Calculated properties

Mg2NbPt3Bi3 (space group Cc) was studied in r²SCAN, where its avg. Bader vol. (Mg) equals 6.5 Å3, its avg. Bader vol. (Nb) equals 16.0 Å3, its avg. Bader vol. (Pt) equals 28.7 Å3 and its avg. Bader vol. (Bi) equals 28.3 Å3.
Within r²SCAN, Fe4Al3Si (space group P4/mmm) is found to have an avg. Bader vol. (Fe) of 15.7 Å3, an avg. Bader vol. (Al) of 7.4 Å3 and an avg. Bader vol. (Si) of 9.9 Å3.
DyCo3Ga2 (space group P6/mmm) was studied in r²SCAN, where its avg. Bader vol. (Dy) equals 16.0 Å3, its avg. Bader vol. (Co) equals 14.0 Å3 and its avg. Bader vol. (Ga) equals 15.1 Å3.
Y12Ni6Ag (space group Im-3) was studied in r²SCAN, where its avg. Bader vol. (Y) equals 20.4 Å3, its avg. Bader vol. (Ni) equals 25.9 Å3 and its avg. Bader vol. (Ag) equals 42.5 Å3.
SrMgSn(PO4)2 (space group P-1) was studied in r²SCAN, where its avg. Bader vol. (Sr) equals 17.8 Å3, its avg. Bader vol. (Mg) equals 5.3 Å3, its avg. Bader vol. (Sn) equals 23.5 Å3, its avg. Bader vol. (P) equals 2.8 Å3 and its avg. Bader vol. (O) equals 17.2 Å3.
Within r²SCAN, CrMnP2 (space group Pmn2_1) is found to have an avg. Bader vol. (Cr) of 9.8 Å3, an avg. Bader vol. (Mn) of 10.1 Å3 and an avg. Bader vol. (P) of 17.9 Å3.
Within r2SCAN+rVV10, Ag5HgCl12 (space group P-1) is found to have an avg. Bader vol. (Ag) of 17.1 Å3, an avg. Bader vol. (Hg) of 20.2 Å3 and an avg. Bader vol. (Cl) of 27.7 Å3.
Ca2BiNiO6 (space group P2_1/m) was studied in r2SCAN+U, where its avg. Bader vol. (Ca) equals 11.4 Å3, its avg. Bader vol. (Ni) equals 8.3 Å3, its avg. Bader vol. (Bi) equals 12.1 Å3 and its avg. Bader vol. (O) equals 13.2 Å3.
VPtGa (space group Cmmm) was studied in r²SCAN, where its avg. Bader vol. (V) equals 10.9 Å3, its avg. Bader vol. (Pt) equals 20.0 Å3 and its avg. Bader vol. (Ga) equals 12.4 Å3.
Within r²SCAN, Ag3ZnGa2 (space group Pmmn) is found to have an avg. Bader vol. (Ag) of 17.7 Å3, an avg. Bader vol. (Zn) of 14.1 Å3 and an avg. Bader vol. (Ga) of 16.0 Å3.
Within r²SCAN, LaAgAuIn (space group F-43m) is found to have an avg. Bader vol. (La) of 21.0 Å3, an avg. Bader vol. (Ag) of 22.6 Å3, an avg. Bader vol. (Au) of 26.6 Å3 and an avg. Bader vol. (In) of 22.8 Å3.
Au8Ge3Bi3 (space group C2/m) was studied in r²SCAN, where its avg. Bader vol. (Au) equals 22.3 Å3, its avg. Bader vol. (Ge) equals 16.8 Å3 and its avg. Bader vol. (Bi) equals 25.1 Å3.